Calculated properties

We ran r2SCAN on an interstitial Ta in organosilicate glass (SiCOH) with CH₂ making up a quarter of the inter-silicon bridges (Fermi level at mid-gap) (remark: not checked against measurements; the glass is a bond-switching model; no lower charge was tried) and found that its preferred charge state is 0.00 e.

When a free-standing α-PbO₂-type (Pbcn) TiO₂(001) slab with 2 cation layers (indexed on a 4.5 × 5.5 × 4.9 Å cell, bare) is calculated with one-shot HSE06 on r2SCAN+rVV10 orbitals and geometries (remark: not checked against measurements; the film left that phase as it relaxed, and what it became depends on the search; the k-mesh can miss a band edge), the ionisation energy I (mean of top and bottom faces) is 9.68 eV.

When 5-layer MoSe₂ with AbA BcB AbA CaC AbA stacking (sites lettered from the bottom, anions in capitals) is calculated with rev-vdW-DF2 with spin-orbit coupling (remark: not checked against measurements), the E_VBM(Γ) − E_vac (top side) is -5.192 eV, the share of the VBM partial charge density in layer 1 from the bottom is 11 %, the share of the VBM partial charge density in layer 2 from the bottom is 45 %, the share of the VBM partial charge density in layer 3 from the bottom is 33 %, the share of the VBM partial charge density in layer 4 from the bottom is 9 % and the share of the VBM partial charge density in layer 5 from the bottom is 1 %.

We ran r2SCAN+rVV10 on one Sr atom on free-standing monolayer 1H-MoS2 with a 21.8° tilt boundary of pentagons and heptagons, with S-S bonds (at the transition state for passing through) and found that its atom-to-midplane distance of the sheet is 0.00 Å, its Sr Bader charge is 1.22 e, its μ_Sr (Hirshfeld) is 0.10 Bohr magnetons, its total magnetic moment is 2 Bohr magnetons, its shortest Sr-S distance is 2.69 Å and its shortest Sr-Mo distance is 2.77 Å.

When cobalt aluminide (space group Pm-3m, #221) (in shear on (001) along [100], other stresses relaxed) is calculated with r2SCAN, the small-strain shear modulus is 165 GPa.

When a neutral N atom on Si's site in Si(001)-(2×1):H at −3.0% in-plane strain (2.22 nm² cell) is calculated with HSE06-D3(BJ)//r2SCAN+rVV10 (remark: includes a rearrangement of the surface; its electronic state is in doubt; its k-points omit Γ, so the gap may be too wide), the calculated E_g of the slab with N in the top atomic layer is 0.15 eV, the slab HOMO level with N in the outermost atomic layer, relative to vacuum is -3.49 eV, the E_LUMO of the slab with N in the outermost atomic layer, referenced to the vacuum level is -3.34 eV, the calculated gap of the thin slab with its surface states (with N in the fourth atomic layer (under a dimer row)) is 0.36 eV, the highest occupied level of the slab (with N in the fourth atomic layer (under a dimer row), relative to vacuum) is -3.97 eV and the lowest unoccupied level of the slab (with N in the fourth atomic layer (under a dimer row), relative to vacuum) is -3.60 eV.

When the In_{Ga}–Zn_{Ga} complex in β-gallium oxide (charge 0, spin 1/2, on the Ga site with 4 O at a mean 1.84 Å and the Ga site with 6 O at a mean 2.00 Å, about Cs symmetry, nucleus: In with 6 O at 2.07 to 2.20 Å, part of the defect, 3.7 Å from the atom with the most spin) is calculated with PBEsol on HSE06 geometries, the NQCC of ¹¹⁵In is 116 MHz and the integrated spin magnetization in the atom's Voronoi volume is 0.000 electrons.

When the splitting of surface-bound SiH₂Cl₂ into adsorbed SiHCl₂ and one hydrogen adatom on the silicon-terminated (10-12) face of NbSi₂ precovered with 9.1 chlorine atoms per square nanometer (1.53 nm² cell) is calculated with harmonic transition-state theory on r2SCAN+rVV10//rev-vdW-DF2 (remark: the same calculation in rev-vdW-DF2 missed its lab check on clean surfaces' barriers; the layer has a lower arrangement that the search missed; the surface itself rearranges; counts from the reactant's rearranged layer; the top may be too high, as its layer is in a higher form than the reactant's; the search may have missed a lower arrangement of the layer; may include a further rebuilding of the surface; the barrier may be far too high, as the top wasn't joined to the reactant; any barrier to entering the layer is left out; no saddle, as the path falls straight to the products), the log10 of the reactive uptake coefficient at 300 °C, excluding site blocking by the layer is -15.8.

We ran TASK on r2SCAN+rVV10 geometries on a shorted capacitor of tetragonal (P4mm) BaTiO3 (001) between Ru(0001) electrodes (11 cation planes thick, ending in BaO, hcp Ru strained to fit the film, single domain) (remark: the same calculation in HSE06 missed its lab check; an interface reacted) and found that its electron Schottky barrier height with polarization pointing away from the interface is 0.66 eV, its electron SBH at the interface on the head side of the polarization vector is 0.79 eV, its Schottky barrier for holes Φ_Bp (P away from the contact) is 1.97 eV and its hole injection barrier at the electrode to which the polarization points is 1.84 eV.

When the reaction NH3(g) → NH2* + H* (dissociative adsorption; NH2 goes to the Ge atom and H to the Sn atom) at the two atoms of one dimer (bare Ge and bare Sn) on Ge(001)-(2×1):H surface, apart from the reacting sites (2.56 nm² cell) is calculated with transition-state theory on RPBE//r2SCAN+rVV10 (remark: r2SCAN+rVV10 missed its lab check on barriers), the common logarithm of the barrier-crossing frequency per free site, in s⁻¹, from the gas at 1 Torr and 300 °C is -6.2, the common logarithm of the barrier-crossing frequency per free site, in s⁻¹, from the gas at 1 Torr and 400 °C is -4.9, the common logarithm of the barrier-crossing frequency per free site, in s⁻¹, from the gas at 1 Torr and 500 °C is -3.9, the log10(k/s⁻¹) from the adsorbed state at 300 °C is -1.0, the log10(k/s⁻¹) from the adsorbed state at 400 °C is 1.0 and the log10(k/s⁻¹) from the adsorbed state at 500 °C is 2.4.

When Bi on B's site in cubic BAs (space group F-43m) (in its lowest form at each charge) is calculated with HSE06 (remark: not checked against measurements), the (+2/+1) charge transition level above the VBM at -1.5% hydrostatic volume change is 0.598 eV, the (+2/+1) charge transition level above the VBM at +1.5% hydrostatic volume change is 0.595 eV, the ε(+2/+1) − E_VBM at -2% (001) biaxial strain, lowest-energy orientation is 0.478 eV, the ε(+2/+1) − E_VBM at +2% (001) biaxial strain, lowest-energy orientation is 0.388 eV, the ε(+2/+1) − E_VBM for the lowest-energy orientation under [110] uniaxial stress at -1% strain is 0.519 eV and the ε(+2/+1) − E_VBM for the lowest-energy orientation under [110] uniaxial stress at +1% strain is 0.538 eV.

We ran PBEsol on non-crystalline Ti₃₀Si₄₅C₂₅ (melt-quenched) (remark: some light atoms bonded to each other; not fully relaxed; a learned potential made the glass) and found that its shortest d(C–C) is 1.36 Å, its minimum C–Ti nearest-neighbour separation is 1.98 Å, its minimum C–Si nearest-neighbour separation is 1.82 Å, its shortest d(Ti–Ti) is 2.69 Å, its minimum Ti–Si nearest-neighbour separation is 2.43 Å and its shortest d(Si–Si) is 2.30 Å.

We ran LAK on r2SCAN geometries on an In atom (bonded to 5 O; 3.69 Å from the defect) at an O vacancy holding two H (charge +2; as one H on metal and a hydroxyl; the missing O was bonded to 3 In and 1 Ga; nearest metals In at 2.1 Å, In at 2.2 Å, Ga at 2.4 Å, In at 2.4 Å and Ga at 3.7 Å) in amorphous In-Ga-Zn oxide (In:Ga:Zn = 3:2:1) (remark: such values missed their lab check, which had only other elements; a learned potential made the glass) and found that its ¹¹⁵In quadrupolar coupling constant C_Q is 311 MHz.

We ran r2SCAN+rVV10 on rev-vdW-DF2 geometries on an ordered monolayer of the phosphonic acid C4H11O3P (R-PO(OH)2 → RPO3H* + H*, R = butyl, H* on a surface anion) on clean rutile SnO₂(110) (2.33 molecules per nm², 1 per cell) (remark: this kind of calculation missed its lab check; sensitive to the slab's thickness; such changes were mostly too negative; protons moved, so the layer isn't quite the equation's product) and found that its work function shift relative to the uncoated surface, from the vacuum potential step in the absence of band bending is -1.24 eV.

We ran r2SCAN on a Ga atom (with a share of the trapped electrons; neighbours O at 1.86, 1.91 and 1.93 Å; nearest metal Ga at 2.43 Å; 2.82 Å from the defect) at an O vacancy holding one H (charge -1; as H on metal; the missing O was bonded to 1 Ga and 3 Zn; nearest metals Zn at 1.9 Å, Zn at 2.0 Å, Ga at 2.1 Å, Zn at 2.7 Å and Ga at 2.8 Å) in amorphous oxide with a metal composition of In:Ga:Zn = 1:3:6 (remark: such values missed their lab check; a learned potential made the glass; metals trap two of the electrons, and in HSE06 such forms are almost never as stable as charge +1) and found that its ⁷¹Ga quadrupole coupling constant (C_Q) is 22.3 MHz and its quadrupolar asymmetry parameter η_Q is 0.11.

When an O atom (bonded to 3 In; 3.41 Å from the defect) at an O vacancy (charge +2; the missing O was bonded to 3 In and 1 Ga; nearest metals In at 2.1 Å, Ga at 2.2 Å, In at 2.3 Å, In at 2.6 Å and Ga at 3.4 Å) in amorphous In-Ga mixed oxide with a molar In-to-Ga ratio of 1:1 is calculated with HSE06 on r2SCAN geometries (remark: such values missed their lab check; a learned potential made the glass), the nuclear quadrupole coupling constant C_Q of ¹⁷O is 5.69 MHz.

We ran r2SCAN on the Ga interstitial defect in hydrogenated amorphous silicon nitride with excess Si (SiN:H, 13 at.% H) (charge +1, mean over cells) (remark: the glass is a bond-switching model) and found that its total spin moment at the transition state (TS) of the hop is 0.0 Bohr magnetons, its distance between Ga and the closest neighboring atom in the activated state of migration is 1.82 Å and its network deformation energy of the glass in the activated state of the diffusion hop is 2.83 eV.

When a capacitor at V = 0 (film: wurtzite Ga₀.₆₇Sc₀.₃₃N (0001), both electrodes: TiC (111) with Ti termination) (8 cation planes thick, ordered alloy with zigzag chains of the rarer cation, rock-salt TiC strained to fit the film, single domain, at the interface that the polarization points toward) is calculated with r2SCAN+rVV10 (remark: not checked against measurements; the electrode is strained by up to 6.3%; an interface reacted; the film reconstructed here), the interlayer spacing between the last cation layer of the film and the first electrode layer is 2.56 Å, the first-layer buckling of the electrode is 0.05 Å, the areal charge density σ of the nearer electrode half from Bader analysis is 10.87 e/nm², the average net charge on the film's outermost nitrogen atoms from Bader analysis is -1.62 e and the Δz_max of the film's N beyond its outermost cations is 1.38 Å.

We ran r2SCAN on Ag diffusion via vacancies in nickel disilicide (space group Fm-3m, #225) (starting from Ag on Ni's site and a vacancy of Ni, whose lowest pair has Ag moved to Si's site) (remark: this method missed its lab check; an upper bound) and found that its activation energy for diffusion with a frozen-in vacancy concentration is 2.62 eV.

When an In atom (bonded to 5 O; 3.78 Å from the defect) at an O vacancy holding two H (charge 0; as two H on metals; the missing O was bonded to 1 In and 2 Ga; nearest metals Ga at 1.9 Å, Ga at 2.0 Å, In at 2.5 Å, In at 3.1 Å and In at 3.3 Å) in amorphous In-Ga mixed oxide with a molar In-to-Ga ratio of 2:1 is calculated with HSE06 on r2SCAN geometries (remark: such values missed their lab check, which had only other elements; a learned potential made the glass), the ¹¹⁵In quadrupolar coupling constant C_Q is 315 MHz.

When gallium in place of an zirconium atom in amorphous ZrB₂ (mean over sites) is calculated with PBEsol on r2SCAN geometries (remark: not checked against measurements; a learned potential made the glass; only 2 sites gave a value; sites were chosen for an easy hop of the host's atom), the E_m into a neighbouring V_Zr is 0.37 eV.

When the etch step Cl2(g) → Cl (held as an anion, near the surface but with no covalent bond to it) + Cl (on the site's neighbour Ge and the site's own Si), with the surface's Ge-Si (the named bond) parted (the first reaction of Cl2 near the Si-Ge dimer bond of (*Ge)2(*GeCl)SiCl) on chlorine-passivated Si₀.₅Ge₀.₅(100)-2×1 surface with a single Cl bonded to every dimer atom (near the site: one Ge that starts bonded to Cl at 2.16, Si at 2.40, Si at 2.41 and Si at 2.46 Å, 1.22 nm² cell) is calculated with r2SCAN+rVV10 (remark: one random arrangement of the alloy), the TS bond distance of the Cl–Cl bond cleaved in the reaction is 2.11 Å.

When an added O atom (bonded to 2 Ti at 1.81 to 1.82 Å with an angle of 102°; 1.8 Å into the amorphous Ta2O5 from the electrode's outer plane) at interstitial O (1.8 Å into the amorphous Ta2O5 from the electrode's outer plane) in a stack of TiN(001)/amorphous Ta₂O₅/TiN(001) with an excess of 5.2 O atoms nm⁻² is calculated with r2SCAN ΔSCF (remark: atoms' shifts narrowly missed their lab check; one small model of the interface; includes a wider rearrangement of the stack; atoms move off their sites; the shift's zero is unsure by a few tenths of an eV), the E_B(O 1s) − ⟨E_B⟩(O 1s in defect-free amorphous Ta₂O₅, 3–5.5 Å from the metal) is -0.96 eV.

When Zn₂SnO₄ (P₄₁₂₂) doped to 3.1×10²¹ cm⁻³ with Mo on the Zn sublattice (12.5% of sites) (periodic array of neutral dopants, site beside 6 O, at the undoped r2SCAN lattice, no spin-orbit coupling) is calculated with HSE06 on r2SCAN geometries (remark: not checked against measurements), the E_F − E_C (undoped host with the same number of electrons in jellium) is 2.056 eV.